DFT results

Mo2P [I41/amd] was studied in revPBE (remark: doubtful: it includes the strain energy of another functional's geometry), where its formation enthalpy equals 0.18 eV atom⁻¹.
CsCl-type ruthenium monosilicide was studied in LDA (VWN) (remark: doubtful), where its DOS within ~0.2 eV of EF equals 0.139 states/eV per atom.
AgNi4Pt2Fe5 [Pmm2, no. 25] (sheared by +1.5% between the [010] and [001] axes) was studied in MACE-MPA-0 (machine-learned potential), where its total energy per atom referenced to zero strain equals 1.000 meV/atom and its shear component of the stress tensor equals 1.665 GPa.
Ti2YLuO6 [P4/mmm, no. 123] was studied in MACE-MPA-0 (machine-learned potential), where its formation enthalpy equals -3.06 eV atom⁻¹.
Within PW91, TaZrC2 [Fd-3m, no. 227] is found to have an atomic volume of 12.1 Å³ per atom.
Al2CuCo [P4/mmm, no. 123] (at p = 5 GPa) was studied in SCAN, where its calculated electronic band gap equals 0.00 eV.
Within GGA-PBEsol, ScGaLi2O4 [C2/m, no. 12] is found to have a CBM effective mass of 0.47 m0.
Within DFT-LDA, lead scandium tantalate [Pmm2, no. 25] is found to have a CBM effective mass of 0.32 m0.
ordered Sc0.5In0.5N [R-3m, no. 166] ((0001) in-plane biaxial strain of +1%) was studied in GGA-PBE, where its total energy per atom referenced to zero strain equals 3.021 meV/atom and its ⟨σ∥⟩ (tension positive) equals 3.993 GPa.
Hg2STe [P-4m2] (+1% uniaxial strain along [001]) was studied in PET-OMAD-S+D3(BJ) (machine-learned potential), where its atomic volume equals 28.8 Å³ per atom.
Within r²SCAN, ordered Cd0.1Zn0.9 [Amm2, no. 38] is found to have a unit-cell edge length a of 4.445 Å, a b lattice parameter of 2.777 Å, a cell parameter along the c axis of 24.24 Å, a crystallographic density Dx of 7.778 g/cm^3, an average nearest-neighbor distance of 2.708 Å and a shortest bond length from Cd to its first coordination sphere of 2.777 Å.
WTi [Cmmm, no. 65] was studied in GGA-PBE, where its unit-cell edge length a equals 3.173 Å, its b lattice parameter equals 4.550 Å, its cell parameter along the c axis equals 4.485 Å, its crystallographic density Dx equals 11.88 g/cm^3 and its average nearest-neighbor distance equals 2.747 Å.
CdZnTe2 [P3m1] was studied in DFT-LDA, where its bulk modulus B equals 49 GPa.
tantala [Cmmm, no. 65] ((100) in-plane biaxial strain of -1%) was studied in GGA-PBEsol, where its maximum first-shell bond length around tantalum equals 2.179 Å and its strain perpendicular to the (100) plane equals 0.693 %.
NbW2MoC4 [Pmm2, no. 25] (at p = 5 GPa) was studied in GGA-PBEsol, where its DOS within ~0.2 eV of EF equals 0.356 states/eV per atom.
ordered MgSn0.5Ge0.5O3 [R3, no. 146] was studied in GGA-PBE (remark: doubtful), where its hole effective mass (harmonic mean over directions) equals 1.945 m0.
A sheet of tin monoselenide (+4.8% equibiaxial in-plane strain) was studied in r²SCAN, where its ionization potential equals 5.16 eV.
ordered MoS0.75Se1.25 [Pm, no. 6] was studied in DFT-LDA, where its calculated lowest direct bandgap equals 1.105 eV.
Within revPBE, Fe4TaY [P-6m2, no. 187] (spin polarization neglected) (remark: doubtful: it includes the strain energy of another functional's geometry) is found to have an E − EFM (reference started ferromagnetic) of 183.0 meV per Fe atom.
BaSrTi2O6 [Pmm2] (at 3 GPa) was studied in GGA-PBEsol, where its CBM effective mass equals 0.56 m0.
Within PET-OMat-S+D3(BJ) (machine-learned potential), ordered In0.2Ga0.8As [Imm2, no. 44] is found to have an atomic volume of 24.0 Å³ per atom.
Within GGA-PBE, CoNiGe2 [Pmc21] (+1% uniaxial strain along [010]) is found to have a DOS within ~0.2 eV of EF of 0.342 states/eV per atom.
Within r²SCAN, Hf2Si2SO7 [Cm, no. 8] is found to have a shortest bond length from Si to its first coordination sphere of 1.615 Å and a maximum first-shell bond length around silicon of 1.672 Å.
Zr3VSSe7 [P3m1, no. 156] was studied in DFT-LDA, where its calculated electronic band gap equals 0.00 eV.